DFT results

CdPt2Al (space group P4/mmm, tetragonal) by DFT-r2SCAN => E_f -0.81 eV per atom
MnIr3Al2 (space group P-3m1, trigonal), ferromagnetic alignment by N12 => largest single-site spin moment (m_max) 3.287 Bohr magnetons
VSb3S8 (space group R-3m, rhombohedral) by PBEsol+SOC => magnetization M 0.11 μB/atom
Fe6PtPdAg2 (space group P4mm, tetragonal), using the Fe6PtPdNi2 cell parameters by DFT-HSE06 => calculated energy band gap 0.00 eV